Calculated properties

Crystal	Space group	Theory	Remark	Effective mass of electrons [mₑ]
ordered Rb₀.₅Li₀.₅Cl	P4/nmm	LDA (VWN)	-	0.42
Sr₄ZnS₅	I4/mmm	r2SCAN meta-GGA	-	0.38
K₂Li₂SeTe	P4mm	DFT-LDA	-	0.26
LiScCl4	P2/m	TASK	doubtful	1.90
NaZnCdGaO₄	I4̄	WC	doubtful: it relaxed to a cell whose proportions differ from the given one's by over 8%	0.20
In4BiSb3S4	P1	rVV10	-	0.13
Al2Ga2GeSb2Te	C2	r2SCAN meta-GGA	-	0.16
Zn₂Si₂P₃Sb	C2	AM05	-	0.26
LuRhH6	R-3m	SG4	-	0.47
CuBTeSe	Cc	HSE06 hybrid DFT	-	0.39
SrTiNb₂O₈	C2/m	DFT (PBEsol)	-	1.30
KSeO₂Cl	P2₁/m	HSE06 hybrid DFT	-	0.55